First-principles data

BaMgZrSe4 (P4/nbm), +1.6% isotropic strain within the (001) plane by DFT (PBEsol) => average volume per atom 31.8 Å³ per atom
TaTi3CN3 (P-6m2) by DFT (PBEsol) => crystal density 6.851 g/cm3, mean distance to the closest neighbouring atom 2.045 angstrom, length of lattice vector a 3.543 angstrom, unit cell dimension c 8.442 angstrom, mean bond length between the Ti site and its 4 nearest neighbours 2.054 angstrom
Sc2Se2Te (Immm) by r²SCAN+rVV10 => average electron effective mass 0.59 m₀
ZrAs2O6F2 (P-3m1), at 8 GPa by PET-OMAD-S+D3(BJ) (machine-learned potential) => average volume per atom 11.8 Å³ per atom
SrMg3Ge2 (Pn-3m) by DFT (PBEsol) => Hill-averaged shear modulus G_H 16.29 GPa, Young's modulus (Voigt–Reuss–Hill average) 43.12 GPa, maximum zone-centre phonon frequency ω_max of the modelled cell 245.1 cm^-1, Mg2Ge–Sr2Ge mixing energy (Fm-3m endmembers as reference) 146.1 meV atom⁻¹, ν_VRH 0.324, aggregate compressional wave velocity V_P 4.375 km/s
1T-titanium ditelluride (P-3m1), +3% shear, axes [1-100] and [0001] by HSE06+D3(BJ) => mean density of states in a window of roughly ±0.2 eV centred on E_F 0.319 states/eV per atom, ⟨v_F⟩ 5.434 10⁵ m/s, E_strained − E_unstrained 2.349 meV atom⁻¹, tangential stress 0.979 GPa
TaNbPd (P4/nmm) by hybrid DFT (HSE06) => formation energy per atom -0.35 eV per atom
Ba2Ca3Bi2O2 (P-4m2) by DFT (PBEsol) (remark: doubtful: the cell and its end members may not have kept one structure) => Ba5Bi2O2–Ca5Bi2O2 mixing energy (P4/mmm endmembers as reference) 55.51 meV atom⁻¹